Relaxed structures from a DFT study of Mn on Mo's site beside an adatom of H in free-standing monolayer 2H-MoSe2

They can include metastable forms and reference structures, such as a clean host or a free molecule. Learned potentials proposed many of the starting structures, and made any amorphous part.

A slab (HMnMo35Se72, charge +2, net moment 2 μB), relaxed in r2SCAN+rVV10:
109
Lattice="19.822 0 0 -9.911 17.1663 0 0 0 19" pbc="T T F"
Se 3.335 1.926 7.169
Se 6.63 1.911 7.193
Se 9.921 1.91 7.216
Se 13.22 1.904 7.246
Se 0.008 1.955 7.163
Se -1.662 4.77 7.212
Se 1.661 4.801 7.18
Se 4.97 4.787 7.193
Se 8.272 4.776 7.208
Se 11.566 4.766 7.224
Se 14.859 4.757 7.232
Se -3.312 7.623 7.219
Se -0.006 7.637 7.207
Se 3.31 7.644 7.205
Se 6.615 7.637 7.216
Se 9.91 7.634 7.224
Se 13.211 7.628 7.222
Se -4.965 10.487 7.219
Se -1.653 10.49 7.213
Se 1.655 10.494 7.22
Se 4.958 10.498 7.234
Se 8.259 10.497 7.246
Se 11.549 10.49 7.232
Se -6.611 13.342 7.212
Se -3.301 13.343 7.207
Se 0.005 13.352 7.22
Se -8.214 16.196 7.163
Se -4.923 16.205 7.181
Se -1.636 16.211 7.205
Se 1.659 16.211 7.233
Se 16.504 1.86 7.276
Se 3.315 13.358 7.252
Se 6.607 13.359 7.284
Se 9.862 13.364 7.275
Se 4.962 16.209 7.284
Se 8.326 16.252 7.492
Mn 0.268 0.155 8.721
Mo 3.338 0.007 8.824
Mo 1.675 2.888 8.824
Mo 4.973 2.871 8.843
Mo 6.617 0.002 8.855
Mo 9.909 0.004 8.878
Mo 13.196 0.002 8.915
Mo 8.262 2.867 8.866
Mo 11.56 2.861 8.89
Mo 14.865 2.865 8.912
Mo 18.159 2.875 8.882
Mo 0.005 5.723 8.86
Mo 3.31 5.729 8.855
Mo 6.614 5.722 8.866
Mo 9.914 5.724 8.879
Mo 13.211 5.725 8.886
Mo 16.514 5.715 8.882
Mo -1.657 8.582 8.872
Mo 1.651 8.579 8.87
Mo 4.958 8.58 8.878
Mo 8.257 8.581 8.89
Mo 11.563 8.579 8.886
Mo 14.863 8.582 8.88
Mo -3.307 11.441 8.872
Mo -0.003 11.443 8.877
Mo 3.298 11.439 8.894
Mo 6.6 11.428 8.915
Mo 9.913 11.441 8.912
Mo 13.206 11.444 8.882
Mo -4.953 14.31 8.86
Mo -1.657 14.307 8.87
Mo 1.644 14.303 8.894
Mo 4.949 14.301 8.941
Mo 11.569 14.289 8.882
Mo 16.439 -0.001 9.009
Mo 8.218 14.237 9.009
Se 0.022 1.866 10.449
Se -8.284 16.252 10.449
Se 3.318 1.916 10.488
Se 6.608 1.91 10.515
Se 9.898 1.912 10.538
Se -1.637 4.78 10.536
Se 1.662 4.766 10.511
Se 4.958 4.768 10.515
Se 8.259 4.768 10.531
Se 11.557 4.772 10.545
Se -3.303 7.629 10.537
Se -0.002 7.626 10.526
Se 3.301 7.621 10.528
Se 6.604 7.616 10.539
Se 9.911 7.623 10.545
Se 13.217 7.631 10.546
Se -4.956 10.492 10.537
Se -1.656 10.488 10.533
Se 1.639 10.477 10.54
Se -0.019 13.347 10.54
Se -6.59 13.358 10.536
Se -3.308 13.352 10.526
Se -4.953 16.223 10.512
Se -1.66 16.215 10.528
Se 13.197 1.921 10.566
Se 16.517 1.945 10.593
Se 14.861 4.785 10.555
Se 4.936 10.463 10.556
Se 8.262 10.468 10.566
Se 11.574 10.477 10.555
Se 3.272 13.334 10.569
Se 6.553 13.28 10.619
Se 9.943 13.332 10.594
Se 1.618 16.209 10.556
Se 4.866 16.202 10.619
Se 8.155 16.153 10.77
H 7.265 15.637 11.837

A slab (HMnMo35Se72, charge +2, net moment 2 μB), relaxed in r2SCAN+rVV10:
109
Lattice="19.822 0 0 -9.911 17.1663 0 0 0 19" pbc="T T F"
Se 0.009 1.947 7.629
Se 3.336 1.924 7.62
Se 6.632 1.91 7.638
Se 1.662 4.798 7.629
Se 4.972 4.785 7.638
Se 3.311 7.642 7.649
Se -8.219 16.198 7.629
Se -4.924 16.204 7.629
Se -1.636 16.21 7.649
Se 16.512 1.849 7.736
Se 9.924 1.91 7.66
Se 13.226 1.902 7.696
Se -1.662 4.765 7.662
Se 8.275 4.776 7.652
Se 11.569 4.765 7.671
Se 14.862 4.751 7.682
Se -3.312 7.62 7.666
Se -0.006 7.633 7.653
Se 6.618 7.637 7.66
Se 9.912 7.634 7.67
Se 13.212 7.626 7.669
Se -4.966 10.485 7.666
Se -1.653 10.488 7.658
Se 1.654 10.492 7.664
Se 4.959 10.498 7.679
Se 8.262 10.5 7.696
Se 11.547 10.493 7.682
Se -6.614 13.342 7.662
Se -3.302 13.342 7.653
Se 0.004 13.35 7.664
Se 3.317 13.357 7.702
Se 6.608 13.362 7.741
Se 9.859 13.372 7.736
Se 1.661 16.209 7.679
Se 4.966 16.205 7.741
Se 8.325 16.249 7.968
Mn 0.265 0.151 9.199
Mo 3.344 0.009 9.278
Mo 6.62 0.002 9.3
Mo 9.909 0.003 9.322
Mo -1.663 2.879 9.339
Mo 1.681 2.889 9.278
Mo 4.976 2.871 9.29
Mo 8.265 2.866 9.31
Mo 11.562 2.86 9.336
Mo 0.006 5.721 9.309
Mo 3.313 5.729 9.3
Mo 6.616 5.722 9.31
Mo 9.916 5.723 9.324
Mo 13.214 5.723 9.334
Mo 16.515 5.714 9.331
Mo -1.657 8.58 9.318
Mo 1.651 8.577 9.314
Mo 4.958 8.578 9.322
Mo 8.259 8.58 9.336
Mo 11.564 8.579 9.334
Mo 14.864 8.58 9.327
Mo -3.307 11.439 9.318
Mo -0.003 11.441 9.321
Mo 3.296 11.435 9.34
Mo 13.207 11.443 9.331
Mo -8.248 14.285 9.34
Mo -4.952 14.308 9.309
Mo -1.656 14.305 9.314
Mo 1.642 14.301 9.34
Mo 13.195 0 9.363
Mo 14.87 2.861 9.365
Mo 6.598 11.425 9.363
Mo 9.914 11.444 9.365
Mo 4.945 14.297 9.398
Mo 8.214 14.233 9.477
Mo 6.523 17.161 9.477
Se 0.026 1.895 10.914
Se 3.326 1.919 10.94
Se -8.256 16.239 10.914
Se 6.613 1.91 10.961
Se 9.899 1.911 10.983
Se 13.196 1.92 11.014
Se -1.638 4.787 10.989
Se 1.667 4.771 10.961
Se 4.962 4.769 10.961
Se 8.261 4.768 10.976
Se 11.558 4.771 10.991
Se 14.862 4.784 11.004
Se -3.303 7.629 10.984
Se 0 7.626 10.972
Se 3.303 7.621 10.973
Se 6.606 7.615 10.983
Se 9.912 7.621 10.991
Se 13.218 7.629 10.993
Se -4.954 10.489 10.984
Se -1.656 10.486 10.979
Se 1.637 10.474 10.985
Se 4.934 10.458 11.002
Se 8.262 10.465 11.014
Se 11.576 10.476 11.004
Se -0.02 13.345 10.985
Se 3.265 13.327 11.018
Se -6.583 13.352 10.989
Se -3.305 13.35 10.973
Se -4.944 16.222 10.961
Se -1.658 16.214 10.973
Se 1.614 16.208 11.002
Se 16.521 1.939 11.055
Se 6.537 13.259 11.081
Se 9.941 13.334 11.055
Se 4.842 16.196 11.081
H 9.195 16.75 11.243
Se 7.916 16.013 11.38

A slab (HMnMo35Se72, charge +2), relaxed in r2SCAN+rVV10:
109
Lattice="19.822 0 0 -9.911 17.1663 0 0 0 19" pbc="T T F"
Se 3.313 1.912 7.209
Se 6.611 1.909 7.2
Se 9.908 1.91 7.197
Se 13.206 1.911 7.21
Se 16.502 1.923 7.207
Se -1.651 4.773 7.201
Se 1.652 4.774 7.197
Se 4.96 4.769 7.2
Se 8.259 4.767 7.198
Se 11.558 4.769 7.2
Se 14.858 4.774 7.204
Se -3.306 7.626 7.204
Se 0.001 7.628 7.204
Se 3.306 7.627 7.201
Se 6.609 7.624 7.198
Se 9.91 7.624 7.2
Se 13.212 7.627 7.199
Se -4.959 10.489 7.204
Se -1.652 10.49 7.202
Se 1.655 10.491 7.202
Se 4.958 10.484 7.205
Se 8.259 10.479 7.211
Se 11.564 10.479 7.204
Se -6.602 13.349 7.201
Se 6.602 13.337 7.199
Se 9.917 13.328 7.207
Se -3.304 13.351 7.205
Se 0.003 13.353 7.202
Se 3.311 13.355 7.216
Se -4.95 16.209 7.197
Se -1.652 16.214 7.201
Se 1.648 16.217 7.205
Se 4.941 16.214 7.199
Se 0.006 1.875 7.274
Se -8.283 16.232 7.274
Se 8.312 16.242 7.35
Mo 3.343 0.005 8.875
Mo 6.606 0.003 8.861
Mo 9.907 0.006 8.861
Mo 13.208 -0.001 8.872
Mo 16.419 0.047 8.888
Mn 0.091 0.052 8.891
Mo 1.676 2.891 8.875
Mo 4.965 2.865 8.864
Mo 8.26 2.861 8.859
Mo 11.553 2.864 8.862
Mo 14.855 2.876 8.872
Mo 18.146 2.887 8.875
Mo 0.002 5.717 8.866
Mo 3.306 5.719 8.861
Mo 6.609 5.721 8.859
Mo 9.909 5.72 8.859
Mo 13.208 5.724 8.861
Mo 16.514 5.717 8.866
Mo -1.653 8.581 8.861
Mo 1.655 8.582 8.861
Mo 4.96 8.575 8.861
Mo 8.257 8.572 8.862
Mo 11.563 8.575 8.861
Mo 14.862 8.579 8.861
Mo -3.305 11.442 8.861
Mo 0.002 11.444 8.86
Mo 3.309 11.439 8.864
Mo 6.604 11.438 8.872
Mo 9.919 11.425 8.872
Mo 13.209 11.441 8.866
Mo 8.251 14.194 8.888
Mo -4.958 14.308 8.866
Mo -1.651 14.307 8.861
Mo 1.65 14.311 8.864
Mo 4.974 14.315 8.875
Mo 11.574 14.269 8.875
Se 8.312 16.242 10.32
Se 0.017 1.904 10.491
Se 3.325 1.919 10.533
Se 6.616 1.91 10.522
Se 9.905 1.91 10.523
Se 13.195 1.917 10.526
Se 16.491 1.944 10.548
Se -1.651 4.784 10.537
Se 1.658 4.787 10.536
Se 4.963 4.773 10.522
Se 8.259 4.767 10.519
Se 11.555 4.771 10.521
Se 14.853 4.785 10.528
Se -3.306 7.631 10.52
Se 0.001 7.633 10.52
Se 3.306 7.627 10.52
Se 6.608 7.621 10.523
Se 9.91 7.62 10.521
Se 13.212 7.627 10.523
Se -4.955 10.486 10.52
Se -1.651 10.49 10.519
Se 1.652 10.489 10.521
Se 4.951 10.475 10.525
Se 8.259 10.467 10.526
Se 11.571 10.469 10.528
Se -6.593 13.343 10.537
Se -3.299 13.349 10.52
Se 3.302 13.35 10.52
Se 9.93 13.308 10.549
Se -0.001 13.351 10.521
Se -8.252 16.227 10.491
Se -4.935 16.207 10.536
Se -1.651 16.214 10.52
Se 1.637 16.215 10.525
Se 6.587 13.319 10.555
Se 4.918 16.21 10.555
H 8.376 16.28 11.803

A slab (HMnMo35Se72, charge +2, net moment 4 μB), relaxed in r2SCAN+rVV10:
109
Lattice="19.822 0 0 -9.911 17.1663 0 0 0 19" pbc="T T F"
Se -8.128 16.157 7.119
Se 3.343 1.923 7.173
Se 6.635 1.912 7.203
Se 9.919 1.911 7.232
Se -0.004 1.953 7.179
Se -1.669 4.785 7.207
Se 1.66 4.796 7.189
Se 4.971 4.788 7.207
Se 8.268 4.777 7.22
Se 11.557 4.77 7.237
Se 14.85 4.762 7.246
Se -3.315 7.626 7.231
Se -0.002 7.633 7.224
Se 3.31 7.641 7.22
Se 6.611 7.64 7.23
Se 9.907 7.638 7.238
Se 13.206 7.629 7.231
Se -4.958 10.482 7.23
Se -1.647 10.483 7.226
Se 1.655 10.492 7.236
Se 11.543 10.495 7.24
Se -6.587 13.322 7.214
Se -3.287 13.336 7.216
Se 0.012 13.348 7.237
Se -4.882 16.198 7.182
Se -1.624 16.204 7.216
Se 13.202 1.9 7.259
Se 16.484 1.877 7.293
Se 4.958 10.5 7.253
Se 8.255 10.502 7.261
Se 3.314 13.355 7.275
Se 6.6 13.366 7.308
Se 9.862 13.384 7.28
Se 1.653 16.208 7.251
Se 4.944 16.21 7.301
Se 8.346 16.29 7.598
Mn 0.429 0.132 8.701
Mo 1.68 2.884 8.827
Mo -6.538 17.157 8.82
Mo 6.637 0.001 8.866
Mo 9.905 0.001 8.895
Mo 13.18 0 8.936
Mo 4.975 2.868 8.851
Mo 8.26 2.868 8.879
Mo 11.554 2.866 8.905
Mo 14.837 2.868 8.926
Mo 18.121 2.91 8.882
Mo -0.001 5.712 8.87
Mo 3.306 5.724 8.867
Mo 6.615 5.726 8.88
Mo 9.906 5.728 8.892
Mo 13.202 5.731 8.898
Mo 16.515 5.72 8.893
Mo -1.658 8.578 8.885
Mo 1.655 8.577 8.885
Mo 4.955 8.579 8.895
Mo 8.254 8.584 8.903
Mo 11.563 8.587 8.897
Mo 14.857 8.58 8.892
Mo -3.3 11.437 8.884
Mo -0.003 11.438 8.893
Mo 3.296 11.433 8.914
Mo 6.601 11.432 8.935
Mo 13.208 11.436 8.89
Mo 9.911 11.457 8.921
Mo -8.226 14.28 8.873
Mo -4.937 14.304 8.866
Mo -1.65 14.301 8.884
Mo 1.644 14.302 8.915
Mo 16.385 0.007 9.039
Mo 8.21 14.235 9.03
Mo 4.941 14.307 8.967
Se -0.001 1.831 10.421
Se 3.32 1.904 10.489
Se 6.608 1.91 10.527
Se 1.657 4.751 10.521
Se 4.958 4.764 10.525
Se 8.256 4.769 10.546
Se -3.308 7.63 10.55
Se 0 7.617 10.536
Se 3.3 7.613 10.544
Se -4.953 10.489 10.548
Se -1.655 10.48 10.549
Se -6.576 13.349 10.539
Se -3.302 13.347 10.539
Se -8.225 16.229 10.46
Se -4.927 16.217 10.519
Se -1.655 16.209 10.546
Se 9.893 1.914 10.553
Se 13.179 1.922 10.586
Se 16.497 1.971 10.605
Se -1.642 4.784 10.555
Se 11.55 4.778 10.559
Se 14.852 4.793 10.564
Se 6.603 7.617 10.554
Se 9.911 7.628 10.556
Se 13.211 7.634 10.559
Se 1.636 10.472 10.559
Se 4.937 10.461 10.574
Se 8.266 10.473 10.579
Se 11.569 10.484 10.563
Se -0.017 13.342 10.557
Se 3.267 13.327 10.59
Se 6.548 13.281 10.642
Se 9.953 13.35 10.6
Se 1.606 16.208 10.577
Se 4.837 16.202 10.657
Se 8.135 16.168 10.772
H 7.297 15.655 11.881

A slab (HMnMo35Se72, charge +2, net moment 4 μB), relaxed in r2SCAN+rVV10:
109
Lattice="19.822 0 0 -9.911 17.1663 0 0 0 19" pbc="T T F"
Se 3.345 1.924 7.63
Se 1.661 4.795 7.645
Se -8.137 16.164 7.595
Se -4.885 16.199 7.64
Se -0.004 1.947 7.652
Se 6.638 1.913 7.656
Se 9.923 1.912 7.686
Se 13.208 1.899 7.72
Se -1.669 4.779 7.668
Se 4.974 4.789 7.66
Se 8.273 4.779 7.673
Se 11.562 4.77 7.694
Se 14.854 4.756 7.709
Se -3.316 7.624 7.688
Se -0.003 7.63 7.679
Se 3.312 7.642 7.672
Se 6.615 7.643 7.683
Se 9.91 7.641 7.695
Se 13.207 7.628 7.689
Se -4.961 10.482 7.687
Se -1.65 10.482 7.68
Se 1.654 10.492 7.689
Se 4.96 10.502 7.708
Se 8.258 10.508 7.721
Se 11.54 10.5 7.702
Se -6.592 13.325 7.675
Se -3.29 13.336 7.671
Se 0.01 13.347 7.69
Se 3.315 13.354 7.735
Se -1.625 16.205 7.668
Se 1.654 16.208 7.705
Se 16.491 1.864 7.766
Se 6.6 13.372 7.777
Se 9.856 13.394 7.751
Se 4.948 16.206 7.768
Se 8.345 16.288 8.086
Mn 0.425 0.134 9.184
Mo 6.639 0.002 9.319
Mo 9.904 0.001 9.347
Mo 1.689 2.887 9.288
Mo 4.979 2.869 9.306
Mo 8.264 2.87 9.332
Mo 18.124 2.912 9.35
Mo 0.001 5.711 9.327
Mo 3.309 5.726 9.32
Mo 6.619 5.728 9.332
Mo 9.909 5.728 9.347
Mo -1.658 8.577 9.34
Mo 1.656 8.577 9.338
Mo 4.956 8.578 9.348
Mo 14.858 8.58 9.349
Mo -3.3 11.437 9.339
Mo -0.004 11.436 9.347
Mo 13.208 11.438 9.349
Mo -8.225 14.28 9.342
Mo -4.938 14.305 9.324
Mo -1.651 14.302 9.337
Mo -6.534 17.162 9.282
Mo 13.177 -0.001 9.394
Mo 11.557 2.866 9.361
Mo 14.843 2.864 9.392
Mo 13.205 5.73 9.357
Mo 16.517 5.719 9.353
Mo 8.256 8.586 9.36
Mo 11.565 8.588 9.355
Mo 3.293 11.431 9.369
Mo 6.601 11.432 9.395
Mo 9.91 11.463 9.385
Mo 1.641 14.301 9.37
Mo 4.936 14.304 9.435
Mo 16.379 -0.001 9.521
Mo 8.205 14.234 9.51
Se 0.01 1.864 10.9
Se 3.329 1.91 10.948
Se -8.203 16.222 10.932
Se 6.613 1.912 10.981
Se 9.894 1.914 11.006
Se 13.178 1.921 11.045
Se -1.64 4.79 11.017
Se 1.663 4.757 10.977
Se 4.963 4.767 10.978
Se 8.258 4.77 11
Se 11.551 4.778 11.015
Se 14.854 4.792 11.025
Se -3.307 7.631 11.007
Se 0.001 7.618 10.99
Se 3.302 7.614 10.997
Se 6.604 7.618 11.008
Se 9.912 7.628 11.013
Se 13.212 7.634 11.017
Se -4.952 10.489 11.005
Se -1.655 10.48 11.004
Se 1.634 10.469 11.013
Se 4.934 10.457 11.03
Se 8.266 10.472 11.039
Se 11.57 10.486 11.023
Se -6.572 13.346 11.001
Se -3.301 13.347 10.994
Se -0.02 13.34 11.011
Se 3.258 13.321 11.049
Se -4.92 16.219 10.977
Se -1.655 16.209 10.999
Se 1.6 16.207 11.032
Se 16.505 1.966 11.076
Se 6.532 13.263 11.116
Se 9.951 13.356 11.073
Se 4.809 16.196 11.131
H 9.148 16.794 11.191
Se 7.896 16.029 11.405

A slab (HMnMo35Se72, net moment 2 μB), relaxed in r2SCAN+rVV10:
109
Lattice="19.822 0 0 -9.911 17.1663 0 0 0 19" pbc="T T F"
Se 3.316 1.914 7.22
Se 6.62 1.905 7.235
Se 0.02 2.018 7.177
Se -1.661 4.788 7.248
Se 1.665 4.835 7.209
Se 4.965 4.781 7.231
Se 8.268 4.766 7.249
Se -0.004 7.651 7.243
Se 3.309 7.652 7.242
Se -8.244 16.196 7.227
Se -4.934 16.196 7.22
Se -1.643 16.209 7.249
Se 9.923 1.903 7.254
Se 13.226 1.897 7.28
Se 16.52 1.859 7.3
Se 11.57 4.76 7.262
Se 14.869 4.753 7.267
Se -3.309 7.632 7.257
Se 6.612 7.632 7.254
Se 9.913 7.624 7.262
Se 13.216 7.622 7.262
Se -4.962 10.487 7.258
Se -1.655 10.496 7.254
Se 1.653 10.503 7.256
Se 4.955 10.495 7.265
Se 8.252 10.481 7.282
Se 11.556 10.481 7.275
Se -6.623 13.342 7.255
Se -3.306 13.346 7.253
Se 9.873 13.325 7.301
Se 0.006 13.354 7.258
Se 3.318 13.357 7.286
Se 6.62 13.352 7.313
Se 1.664 16.209 7.27
Se 4.981 16.204 7.314
Se 8.381 16.25 7.541
Mn 0.274 0.247 8.762
Mo 9.91 -0.002 8.914
Mo -1.658 2.889 8.908
Mo 1.663 2.939 8.856
Mo 4.963 2.869 8.879
Mo 8.263 2.856 8.902
Mo 11.565 2.856 8.923
Mo 14.873 2.858 8.94
Mo -3.305 5.727 8.916
Mo 0.009 5.743 8.894
Mo 3.312 5.74 8.891
Mo 6.609 5.719 8.901
Mo 9.914 5.714 8.914
Mo 13.219 5.715 8.921
Mo -4.956 8.582 8.918
Mo -1.654 8.589 8.909
Mo 1.651 8.591 8.905
Mo 4.954 8.581 8.912
Mo 8.258 8.567 8.924
Mo 11.566 8.569 8.923
Mo -6.603 11.441 8.922
Mo -3.308 11.442 8.912
Mo -0.003 11.447 8.914
Mo 3.3 11.438 8.928
Mo 6.589 11.422 8.945
Mo 9.907 11.416 8.947
Mo 11.536 14.24 8.925
Mo -4.961 14.309 8.903
Mo -1.653 14.304 8.909
Mo 1.647 14.302 8.928
Mo -6.572 17.149 8.868
Mo -3.305 17.163 8.895
Mo 3.298 17.161 8.944
Mo 8.25 14.202 9.033
Mo 4.956 14.295 8.968
Mo 6.565 17.157 9.019
Se 0.036 1.923 10.491
Se 3.297 1.911 10.511
Se 6.598 1.908 10.548
Se 4.954 4.764 10.548
Se -8.32 16.256 10.471
Se 9.903 1.905 10.571
Se 13.208 1.912 10.593
Se 16.535 1.935 10.609
Se -1.636 4.79 10.565
Se 1.664 4.796 10.552
Se 8.255 4.76 10.562
Se 11.562 4.765 10.576
Se 14.87 4.775 10.584
Se -3.3 7.634 10.573
Se 0.001 7.638 10.562
Se 3.301 7.63 10.562
Se 6.601 7.613 10.57
Se 9.913 7.614 10.578
Se 13.22 7.622 10.578
Se -4.953 10.489 10.576
Se -1.656 10.493 10.57
Se 1.641 10.486 10.574
Se 4.936 10.463 10.589
Se 8.251 10.455 10.596
Se 11.578 10.467 10.586
Se -0.013 13.349 10.575
Se 3.281 13.336 10.597
Se 6.565 13.278 10.645
Se 9.946 13.291 10.635
Se -6.603 13.356 10.577
Se -3.311 13.355 10.562
Se -4.962 16.216 10.557
Se -1.663 16.213 10.562
Se 1.63 16.209 10.586
Se 4.899 16.2 10.635
Se 8.205 16.139 10.766
H 7.289 15.64 11.823

A slab (HMnMo35Se72, net moment 2 μB), relaxed in r2SCAN+rVV10:
109
Lattice="19.822 0 0 -9.911 17.1663 0 0 0 19" pbc="T T F"
Se 0.022 2.001 7.636
Se 1.665 4.83 7.643
Se 3.317 1.916 7.656
Se 6.622 1.907 7.666
Se 9.927 1.904 7.686
Se 13.233 1.895 7.719
Se 14.872 4.749 7.705
Se -1.66 4.78 7.686
Se 4.967 4.783 7.662
Se 8.271 4.768 7.679
Se 11.573 4.76 7.695
Se -3.31 7.63 7.689
Se -0.005 7.648 7.675
Se 6.614 7.635 7.685
Se 9.915 7.627 7.695
Se 13.216 7.621 7.696
Se 3.309 7.652 7.672
Se -4.964 10.488 7.691
Se -1.656 10.495 7.684
Se 1.653 10.502 7.687
Se 4.955 10.496 7.698
Se 8.253 10.487 7.722
Se 11.554 10.486 7.712
Se -6.628 13.344 7.693
Se -3.309 13.347 7.685
Se 0.005 13.353 7.689
Se 3.32 13.358 7.726
Se -8.254 16.202 7.682
Se -4.936 16.199 7.655
Se -1.642 16.209 7.679
Se 1.667 16.209 7.704
Se 16.527 1.848 7.751
Se 9.865 13.336 7.754
Se 6.618 13.356 7.759
Se 4.985 16.201 7.763
Se 8.378 16.245 8.009
Mn 0.267 0.239 9.231
Mo 9.911 -0.001 9.345
Mo 1.671 2.94 9.297
Mo 4.967 2.871 9.312
Mo 8.266 2.858 9.332
Mo 0.01 5.742 9.329
Mo 3.313 5.741 9.321
Mo 6.612 5.721 9.331
Mo 9.917 5.716 9.346
Mo -1.654 8.588 9.341
Mo 1.65 8.59 9.336
Mo 4.954 8.58 9.343
Mo -3.308 11.442 9.343
Mo -0.005 11.446 9.344
Mo -4.961 14.31 9.337
Mo -1.654 14.304 9.339
Mo -6.568 17.157 9.308
Mo -3.302 17.164 9.326
Mo -1.654 2.889 9.355
Mo 11.567 2.856 9.357
Mo 14.878 2.856 9.383
Mo -3.304 5.726 9.352
Mo 13.221 5.714 9.355
Mo -4.955 8.582 9.35
Mo 8.259 8.568 9.357
Mo 11.567 8.57 9.357
Mo -6.602 11.441 9.358
Mo 3.297 11.435 9.361
Mo 6.584 11.42 9.384
Mo 9.908 11.42 9.39
Mo 11.541 14.242 9.372
Mo 1.644 14.302 9.362
Mo 4.953 14.292 9.416
Mo 3.297 17.159 9.384
Mo 8.237 14.196 9.495
Mo 6.561 17.155 9.479
Se 0.043 1.951 10.945
Se -8.284 16.244 10.933
Se 3.308 1.918 10.951
Se 6.604 1.909 10.979
Se 9.903 1.906 11.002
Se 13.207 1.913 11.03
Se -1.636 4.797 11.004
Se 1.669 4.803 10.988
Se 4.958 4.767 10.979
Se 8.257 4.761 10.993
Se 11.563 4.766 11.01
Se 14.872 4.777 11.021
Se -3.3 7.636 11.006
Se 0.001 7.639 10.994
Se 3.301 7.63 10.992
Se 6.602 7.613 11.001
Se 9.913 7.614 11.011
Se 13.221 7.622 11.012
Se -4.95 10.488 11.01
Se -1.656 10.492 11
Se 1.637 10.483 11.006
Se 4.93 10.457 11.024
Se 8.25 10.454 11.032
Se 11.58 10.466 11.023
Se -0.017 13.347 11.007
Se 3.271 13.33 11.034
Se -6.596 13.352 11.017
Se -3.309 13.354 10.994
Se -4.954 16.218 10.991
Se -1.662 16.214 10.993
Se 1.624 16.208 11.021
Se 16.538 1.933 11.06
Se 6.545 13.255 11.102
Se 9.946 13.293 11.082
Se 4.877 16.196 11.089
H 9.262 16.745 11.192
Se 7.982 16.006 11.364

A slab (HMnMo35Se72, net moment 4 μB), relaxed in r2SCAN+rVV10:
109
Lattice="19.822 0 0 -9.911 17.1663 0 0 0 19" pbc="T T F"
Se 3.327 1.915 7.191
Se 6.628 1.906 7.221
Se 9.92 1.904 7.247
Se -0.001 2.007 7.175
Se -1.669 4.814 7.21
Se 1.664 4.824 7.194
Se 4.965 4.784 7.22
Se 8.266 4.771 7.239
Se -3.313 7.637 7.246
Se -0.001 7.648 7.235
Se 3.309 7.65 7.233
Se 6.61 7.637 7.247
Se -4.956 10.484 7.246
Se -1.649 10.492 7.243
Se -6.604 13.325 7.237
Se -3.293 13.339 7.239
Se -8.172 16.155 7.153
Se -4.902 16.19 7.199
Se -1.631 16.204 7.237
Se 13.212 1.896 7.275
Se 16.505 1.868 7.302
Se 11.564 4.764 7.255
Se 14.859 4.758 7.26
Se 9.909 7.63 7.254
Se 13.211 7.627 7.252
Se 1.656 10.5 7.25
Se 4.954 10.497 7.261
Se 8.248 10.49 7.278
Se 11.555 10.486 7.265
Se 0.011 13.349 7.251
Se 9.868 13.337 7.292
Se 3.319 13.356 7.288
Se 6.619 13.363 7.316
Se 1.66 16.207 7.267
Se 4.96 16.2 7.305
Se 8.383 16.287 7.588
Mn 0.424 0.195 8.708
Mo 1.673 2.922 8.831
Mo -6.547 17.147 8.836
Mo 9.908 -0.001 8.908
Mo -1.688 2.947 8.881
Mo 4.965 2.865 8.862
Mo 8.262 2.86 8.893
Mo 11.557 2.859 8.917
Mo 14.853 2.863 8.934
Mo -3.304 5.731 8.904
Mo 0.001 5.73 8.879
Mo 3.306 5.737 8.879
Mo 6.608 5.721 8.892
Mo 9.909 5.72 8.906
Mo 13.213 5.723 8.912
Mo -1.654 8.587 8.899
Mo 1.653 8.586 8.897
Mo 4.952 8.58 8.906
Mo 8.256 8.573 8.917
Mo 11.563 8.574 8.913
Mo 14.864 8.583 8.908
Mo -6.596 11.436 8.91
Mo -3.302 11.437 8.901
Mo -0.001 11.442 8.907
Mo 3.299 11.434 8.925
Mo 6.584 11.426 8.943
Mo 9.909 11.426 8.938
Mo 11.558 14.236 8.899
Mo -4.946 14.304 8.885
Mo -1.647 14.3 8.9
Mo 1.645 14.3 8.926
Mo -3.29 17.161 8.881
Mo 3.287 17.16 8.945
Mo 8.249 14.204 9.036
Mo 4.95 14.302 8.972
Mo 6.503 17.152 9.03
Se -0.001 1.876 10.429
Se 3.301 1.902 10.49
Se 6.599 1.908 10.535
Se 1.657 4.772 10.533
Se 4.951 4.76 10.534
Se 0.002 7.628 10.547
Se -8.273 16.24 10.46
Se -4.948 16.214 10.536
Se 9.896 1.908 10.564
Se 13.194 1.916 10.591
Se 16.525 1.955 10.595
Se -1.639 4.802 10.565
Se 8.252 4.764 10.554
Se 11.556 4.771 10.568
Se 14.863 4.785 10.573
Se -3.303 7.636 10.562
Se 3.299 7.622 10.554
Se 6.6 7.614 10.563
Se 9.91 7.62 10.57
Se 13.216 7.628 10.57
Se -4.948 10.488 10.567
Se -1.654 10.487 10.562
Se 1.64 10.479 10.569
Se 4.935 10.461 10.586
Se 8.253 10.463 10.587
Se 11.579 10.472 10.575
Se -0.014 13.344 10.571
Se 3.277 13.33 10.596
Se 6.565 13.281 10.646
Se 9.958 13.304 10.622
Se -6.59 13.352 10.559
Se -3.305 13.35 10.551
Se -1.66 16.21 10.555
Se 1.619 16.207 10.584
Se 4.867 16.195 10.658
Se 8.192 16.157 10.746
H 7.334 15.654 11.847
